Computed values

| formula | symmetry | case | theory | B0 [GPa] |
|---|---|---|---|---|
| CdHg3S2Se2 | P3m1, no. 156 | - | PET-OMAD-S (machine-learned potential) | 53 |
| Co5Cu | P-6m2 | - | MEAM (force field) | 194 |
| CdHgSeTe | P3m1, no. 156 | - | DFT-PBE | 38 |
| MgPbB4C4 | P2/m, no. 10 | - | SevenNet-0 (machine-learned potential) | 142 |
| LaMgSi | I4_1md, no. 109 | - | MACE-MPA-0 (machine-learned potential) | 59 |
| Ni2InSb | Immm, no. 71 | - | PET-OMat-S (machine-learned potential) | 104 |
| MgBr2 | R-3m, no. 166 | on the lattice of MgCl2 | PET-MAD-S 1.6+D3(BJ) (machine-learned potential) | 61 |
| HfTiVN3 | P-3m1, no. 164 | - | PET-OMAD-S (machine-learned potential) | 273 |